DFT results

compound  space group  method  result
Al1 Sc1 Ta1  No. 129  r2SCAN meta-GGA  mean Bader charge (Sc) 1.47 e; mean Bader charge (Ta) -0.37 e; mean Bader charge (Al) -1.11 e
Mo11 V1  No. 71  r2SCAN meta-GGA  mean Bader charge (V) 0.76 e; mean Bader charge (Mo) -0.07 e
Cs6H2BrF3  C2/m  r2SCAN+rVV10  mean Bader charge (Cs) 0.84 e; mean Bader charge (H) -0.77 e; mean Bader charge (Br) -0.81 e; mean Bader charge (F) -0.89 e
As4 Si1 Sr4  No. 218  r2SCAN+rVV10  mean Bader charge (Sr) 1.43 e; mean Bader charge (Si) 0.93 e; mean Bader charge (As) -1.66 e
Ti2Ta4W3  P-3m1  r2SCAN meta-GGA  mean Bader charge (Ti) 1.08 e; mean Bader charge (Ta) 0.25 e; mean Bader charge (W) -1.06 e
Al1 C4 Eu2 Li1 N8  No. 15  r2SCAN meta-GGA  mean Bader charge (Li) 0.90 e; mean Bader charge (Eu) 1.62 e; mean Bader charge (Al) 2.52 e; mean Bader charge (C) 1.77 e; mean Bader charge (N) -1.72 e
Np3 Rb4 Se8 Tl1  No. 166  r2SCAN+rVV10  mean Bader charge (Rb) 0.79 e; mean Bader charge (Tl) 0.58 e; mean Bader charge (Np) 1.85 e; mean Bader charge (Se) -1.16 e
C$_{12}$H$_{10}$Cl$_{2}$CuN$_{2}$O$_{5}$  No. 2  r2SCAN+rVV10  mean Bader charge (N) -1.31 e; mean Bader charge (H) 0.34 e; mean Bader charge (Cu) 1.04 e; mean Bader charge (C) 0.47 e; mean Bader charge (O) -1.24 e; mean Bader charge (Cl) -0.63 e
ZrRuPdIn  F-43m  r2SCAN meta-GGA  mean Bader charge (Zr) 1.65 e; mean Bader charge (Ru) -1.09 e; mean Bader charge (Pd) -0.91 e; mean Bader charge (In) 0.35 e
Y3O  P6322  r2SCAN meta-GGA  mean Bader charge (Y) 0.52 e; mean Bader charge (O) -1.57 e
Ag3 Ba3 In1 Te6  No. 36  r2SCAN+rVV10  mean Bader charge (Ag) 0.09 e; mean Bader charge (Ba) 1.41 e; mean Bader charge (In) 0.81 e; mean Bader charge (Te) -0.88 e
Pd8Si2Bi  C2/m  r2SCAN meta-GGA  mean Bader charge (Pd) -0.30 e; mean Bader charge (Si) 0.93 e; mean Bader charge (Bi) 0.53 e
Cs3 In1 O12 S3  No. 161  r2SCAN meta-GGA  mean Bader charge (Cs) 0.92 e; mean Bader charge (In) 2.16 e; mean Bader charge (S) 4.07 e; mean Bader charge (O) -1.43 e
Au3 Pd2 Y3  No. 189  r2SCAN meta-GGA  mean Bader charge (Y) 1.79 e; mean Bader charge (Pd) -1.19 e; mean Bader charge (Au) -0.99 e
3R-molybdenum(IV) telluride  -  r2SCAN+rVV10  mean Bader charge (Mo) 0.68 e; mean Bader charge (Te) -0.34 e
SrTeSe2  Pmn21  r2SCAN+rVV10  mean Bader charge (Sr) 1.51 e; mean Bader charge (Te) 0.27 e; mean Bader charge (Se) -0.89 e
Mn9 O32 P8  No. 2  r2SCAN+U  mean Bader charge (Mn) 1.81 e; mean Bader charge (P) 3.87 e; mean Bader charge (O) -1.48 e
Co2 In7 La3  No. 65  r2SCAN meta-GGA  mean Bader charge (La) 1.41 e; mean Bader charge (Co) -0.53 e; mean Bader charge (In) -0.45 e
Ruddlesden-Popper SrLa2Al2O7  I4/mmm  r2SCAN meta-GGA  mean Bader charge (Sr) 1.61 e; mean Bader charge (La) 2.10 e; mean Bader charge (Al) 2.59 e; mean Bader charge (O) -1.57 e
B4 Np1 O12 Sc3  No. 146  r2SCAN+U  mean Bader charge (Sc) 2.18 e; mean Bader charge (Np) 2.27 e; mean Bader charge (B) 2.42 e; mean Bader charge (O) -1.54 e
VCr6Mn2  C2/m  r2SCAN meta-GGA  mean Bader charge (V) 0.51 e; mean Bader charge (Cr) 0.00 e; mean Bader charge (Mn) -0.25 e
Ag2 Ca3 Ge4  No. 12  r2SCAN meta-GGA  mean Bader charge (Ca) 1.42 e; mean Bader charge (Ag) -0.61 e; mean Bader charge (Ge) -0.76 e
WFeSi  F-43m  r2SCAN meta-GGA  mean Bader charge (W) 0.81 e; mean Bader charge (Fe) -0.74 e; mean Bader charge (Si) -0.07 e
Al1 In5 La1  No. 123  r2SCAN meta-GGA  mean Bader charge (La) 1.29 e; mean Bader charge (In) -0.36 e; mean Bader charge (Al) 0.49 e
Ce1 F6 Na2  No. 150  r2SCAN meta-GGA  mean Bader charge (Na) 0.91 e; mean Bader charge (Ce) 2.67 e; mean Bader charge (F) -0.75 e
Ag2Rh3O8  C2/m  r2SCAN meta-GGA  mean Bader charge (Ag) 0.94 e; mean Bader charge (Rh) 1.67 e; mean Bader charge (O) -0.86 e
Ca1 Se5 Sr4  No. 139  r2SCAN+rVV10  mean Bader charge (Sr) 1.50 e; mean Bader charge (Ca) 1.53 e; mean Bader charge (Se) -1.50 e
Nb1 Zn3 Zr4  No. 123  r2SCAN meta-GGA  mean Bader charge (Zr) 0.99 e; mean Bader charge (Nb) -0.75 e; mean Bader charge (Zn) -1.07 e
Ag1 Se1 Te1  No. 160  r2SCAN+rVV10  mean Bader charge (Ag) 0.28 e; mean Bader charge (Te) 0.13 e; mean Bader charge (Se) -0.40 e
1T-moly disulfide  -  r2SCAN+rVV10  mean Bader charge (Mo) 1.40 e; mean Bader charge (S) -0.70 e
Bi1 In1 N2 Ti4  No. 187  r2SCAN meta-GGA  mean Bader charge (Ti) 1.41 e; mean Bader charge (In) -0.85 e; mean Bader charge (Bi) -0.83 e; mean Bader charge (N) -1.98 e
Ag1 Ba6 Pt3  No. 11  r2SCAN meta-GGA  mean Bader charge (Ba) 1.09 e; mean Bader charge (Pt) -1.77 e; mean Bader charge (Ag) -1.25 e